aluminum at the (21-31) twin interface in hexagonal close-packed ruthenium (solute coverage 1.07 atoms/nm²) was studied in r²SCAN (remark: this method missed its lab check), where its impurity segregation energy at its preferred segregation site, relative to its preferred site in bulk ruthenium (negative if bound) equals -0.59 eV.